Simulation summary

Task: estimate the r²SCAN result for oxygen vacancy with 2 incorporated hydrogen atoms near the interface of amorphous HfO2 on amorphous SiO2 (distance from interface 1 into the amorphous HfO2: 1.2 Å) (remark: one site in one model; a metastable level in HSE06; a nearby site is lower; a lower state of another sort isn't counted; the same calculation in HSE06 missed its lab check).
Answer: E(+2/+1) − E_V, with E_V of amorphous HfO2 3.70 eV and E(+1/0) − E_V, with E_V of amorphous HfO2 1.47 eV